Simulation summary

Compound & Space group & System & Theory & Remark & Result \\
\hline
hydroxylated monoclinic ZrO₂(-111) surface (4.5 bridging OH/nm²) & - & Si atom (bonded to H and 3 Cl, and to 2 O of the surface) of intact adsorbed SiHCl3, coverage 0.75 × 10¹⁴ cm⁻² & r²SCAN on r²SCAN+rVV10 geometries & at best metastable, as a reacted form is lower; a bond of the surface opens & Bader charge of Si (ground state) 2.94 e; Bader charge of Si (with the core hole, counting its charge) 2.39 e; adsorbate's gain of Bader electrons with the core hole (which overstates the charge transfer) 0.41 \\
In₂O₃ glass & - & reaction In-O + HCl → In-Cl + H-O of one molecule with one In-O bond, at one 2.33 Å bond picked for a low transition state, with the attacked In bonded to 6 O, and the leaving O to 4 In at angles of 105°, 120° and 134° to the bond, in the product & r²SCAN+rVV10 & a learned potential made the glass; other bonds change too; the molecule falls apart with no barrier & Bader charge of the attacked In 1.92 e; Bader charge of the leaving O -1.27 e; Bader charge of the molecule's Cl -0.70 e; Bader charge of the transferred H 0.60 e \\
4H-SiC & - & hydrogen-chlorine pair (Hᵢ–Cl_C), at the h site of C, total magnetic moment 1 μ_B for q = +1 and 0 μ_B for q = 0, metastable configuration for q = +1 & HSE06 & such values missed their lab check & emission width at 0 K (hole capture at charge 0) 0.46 eV \\
clean Pt(111) surface & - & surface Pt atom (bonded to 9 Pt, and to Cl of the adsorbate; level with the adsorbate-free surface's top heavy atom; one of 4 alike) beside the adsorbed product of the step BCl3 → BCl2* + Cl*, coverage 0.94 × 10¹⁴ cm⁻² & RPBE ΔSCF on r²SCAN+rVV10 geometries & its lab check passed, but had no case like this; the program warned about the relaxation's electronic state; the product may have lower forms & core-level Pt 4f7/2 binding energy (from the Fermi level, calibrated to one measured line) 70.98 eV; core-level Pt 4f7/2 binding-energy shift (relative to the substrate's own line) -0.08 eV \\
HfO2 & Pca21 & La on Hf's site, charge 0, spin 1/2, about C1 symmetry, nucleus: Hf with 7 O at 2.03 to 2.27 Å, 4.01 Å from the atom with the most spin & HSE06 & a lower, rearranged state exists; the electron may be partly the host's own; the isotropic part lacks core polarization & isotropic ¹⁷⁷Hf hyperfine coupling a 13.1 MHz; axial ¹⁷⁷Hf hyperfine coupling b (A∥ = a + 2b) 4.97 MHz \\
perovskite BaTiO3 with 1 C for Ti in 8 formula units & - & stress-free, space group R3m, pseudocubic axes a ≤ b ≤ c, single domain at 0 K and fixed strain & GGA-PBEsol & the same calculation in r2SCAN+rVV10 missed its lab check; functionals give different forms of the perovskite cell; the cell is polar, so this may be a frozen ferroelectric's response & permittivity between fields of ±1 MV/cm (along c) 54.6; polarization induced by 1 MV/cm (along c, in the stiffer sense) 3.52 μC/cm²; energy density stored at 1 MV/cm (along c, in the stiffer sense) 1.68 J/cm³; polarization induced by 1 MV/cm (along c, in the softer sense) 5.97 μC/cm²; energy density stored at 1 MV/cm (along c, in the softer sense) 3.45 J/cm³ \\
surface reaction Al(CH₃)₃(ads) + RuF₅(ads) → Al(CH₃)₃F(ads) + RuF₄(ads) on Ru(0001) & - & - & RPBE//rev-vdW-DF2 & a lower path, on which other bonds change too, may exist; the barrier may be far too high, as the top wasn't joined to the reactant; no saddle, as the path falls straight to the products; further bonds break past the saddle & energy of the proposed path's top above the separately adsorbed reactants 0.70 eV \\
bare RuAl(110) & - & ordered monolayer of the carboxylic acid C12H25NO2 (R-COOH → RCOO* + ½ H2, R = 11-aminoundecyl), 3.19 molecules per nm², 2 per cell & rev-vdW-DF2 & not checked against measurements; r2SCAN+rVV10's magnetism here may be an artefact & reaction energy per molecule (from the uncoated surface and the gas, negative if favourable) -2.20 eV; reaction energy per area (from the uncoated surface and the gas, negative if favourable) -7.0 eV/nm²; work function of the uncoated surface 4.95 eV \\
near-interface N_O in an a-Al₂O₃/a-In₃GaZn₂O₈ stack & - & 5.3 Å into the amorphous Al2O3 from interface 1, at a site bonded to 4 Al, Fermi level at the VBM of amorphous In3GaZn2O8, against N2 molecules and O2 molecules & HISS & one site in one model; not checked against measurements & formation energy (charge +1) 3.36 eV; formation energy (charge 0) 5.27 eV; formation energy (charge -1) 7.87 eV \\
oxygen-vacancy–nitrogen complex near the interface of an amorphous Al₂O₃ film on amorphous InGaZnO₄ & - & 0.4 angstroms inside the Al₂O₃ (amorphous) from interface 2 & r²SCAN & one site in one model; the glass itself may hold the carrier; includes a wider rearrangement of the stack; an unsure charge correction; the same calculation in HSE06 missed its lab check & transition level above valence band of amorphous InGaZnO4 (+5/+4) 0.34 eV \\
the reactant complex of the gas-phase abstraction Zr(N(CH3)2)4 + H → Zr(CH3NCH2)(N(CH3)2)3 + H2 & - & doublet & ωB97X-D3(BJ) & - & net spin population on the first reactant's atoms 0.76 \\
Si(100)-(2×1), with one OH and one H on each dimer, and every OH on the same side of the row & - & reaction O-H* + O-Zr(C5H5)(NMe2)2* → (O)2Zr(C5H5)(NMe2)* + HNMe2 (later ligand exchange; following O-H* + ZrCp(NMe2)3 → O-Zr(C5H5)(NMe2)2* + HNMe2; the grafted Zr is bonded to one O of the surface), 1.18 nm² cell & r²SCAN+rVV10 & - & change in the cell's outward dipole (at the transition state, from the surface before the step) 0.48 e Å; Hirshfeld charge of the reacting O atom (at the transition state) -0.40 e; Hirshfeld charge of the reacting H atom (at the transition state) 0.06 e; Hirshfeld charge of the reacting Zr atom (at the transition state) 0.97 e; Hirshfeld charge of the reacting N atom (at the transition state) -0.15 e \\
reaction MoH2(Cp)* → MoH2* + (Cp)* on Si-terminated Mo5Si3(110) & - & - & harmonic transition-state theory on r²SCAN+rVV10//rev-vdW-DF2 & the same calculation in rev-vdW-DF2 missed its lab check on barriers; the saddle has no imaginary mode on a rigid slab; the barrier may be far too high, as the path may not begin at the reactant's lowest pose & log10 of the forward rate constant in s⁻¹ (200 °C) -14.1; log10 of the forward rate constant in s⁻¹ (300 °C) -9.4; log10 of the forward rate constant in s⁻¹ (400 °C) -6.0; log10 of the backward rate constant in s⁻¹ (300 °C, per site at unit coverages) 10.5 \\
[Au(C₂H₃O₂)(OH)]- in aqueous media & - & linear, singlet, ligand bound by 1 carboxyl O; ligand, in any protonation state: acetate & B3LYP-D4/C-PCM with no outer waters & - & highest harmonic wavenumber 3784 cm-1 \\
NiSi & Pnma & free-standing 1.28 nm thick (100) film, 20 atomic layers, both faces Si-terminated and cut 0.87 Å above the next Ni layer, with 5.4 O atoms/nm² adsorbed in an ordered layer on the top face, 300 K, current along [010] & r²SCAN & not checked against measurements & ballistic conductance per width (Fermi level shifted by -0.2 eV) 9.10 G₀/nm; ballistic conductance per width (Fermi level shifted by -0.1 eV) 8.85 G₀/nm; ballistic conductance per width (Fermi level shifted by +0.1 eV) 7.92 G₀/nm; ballistic conductance per width (Fermi level shifted by +0.2 eV) 8.49 G₀/nm \\
bare θ-TaN(0001), ending in Ta & - & Si atom (in C2H6Si; bonded to 2 C, and to 3 Ta of the surface) of reacted SiMe3Cl (split into C2H6Si (on Ta), CH3 (on Ta) and Cl (on Ta)), coverage 1.12 × 10¹⁴ cm⁻² & PBEsol ΔSCF on r²SCAN+rVV10 geometries & not checked against measurements; the surface is metastable, as it has a lower form; other products may be lower & core-level Si 2p3/2 binding-energy shift (relative to Si bonded to 3 C and Cl in gaseous SiMe3Cl, after adding the adsorbate-free surface's work function) -2.25 eV \\